First-principles data

r2SCAN+rVV10 gives LaRu2Si2 (#139) a ΔEf of -0.94 eV per atom.
HSE06 predicts that Ba2GaO6Ta (#225) has a ΔEf of -2.83 eV per atom.
r2SCAN+rVV10 predicts that LiMo3O12V (#1) has a ΔEf of -2.21 eV per atom.
r2SCAN+rVV10 predicts that Cd2S4Si (#121) has a ΔEf of -0.79 eV per atom.
r2SCAN gives Ac2BiTe (R-3m) a ΔEf of -1.56 eV per atom.
r2SCAN+D4 predicts that Cl2Ge (#164) has a ΔEf of -0.85 eV per atom.
HSE06 predicts that AuKSe (#63) has a ΔEf of -0.82 eV per atom.
HSE06 predicts that Li4MgP2 (R3m) has a ΔEf of -0.80 eV per atom.
r2SCAN+rVV10 gives ClHgNa (#129) a ΔEf of -1.28 eV per atom.
r2SCAN+rVV10 gives InSb(P2O7)2 (Pna21) a ΔEf of -2.21 eV per atom.
r2SCAN predicts that BiHg2HoO6 (#148) has a ΔEf of -1.46 eV per atom.
r2SCAN+rVV10 gives Be2MgN4Ta2 (#166) a ΔEf of -1.24 eV per atom.